DFT results

Compound & Space group & System & Method & q_Bader(Te) [e] & Shortest tellurium-copper distance [Å] & Height of tellurium relative to the outermost substrate atom [Å] \\
\hline
Cu & Fm3̄m & (111) cleavage with Te replacing Cu atoms at the fracture plane, 1 Te per 4 primitive in-plane unit cells (planar density 4.52 × 10¹⁴ cm⁻²), electrically neutral cell, cleaved between layers initially 2.06 Å apart, Te on the relaxed fracture surface & r2SCAN & -0.26 & 2.743 & 1.07 \\